DFT results

Task: estimate the PBEsol result for P on the Te site (P_Te) (site 5 of 6) in a sheet of InSb3Te6 (with 8.33% phosphorus).
Answer: height between the outermost atoms 7.336 Å, mean distance from the doped site to its 3 nearest neighbours 2.627 Å and change in area per atom -2.142 %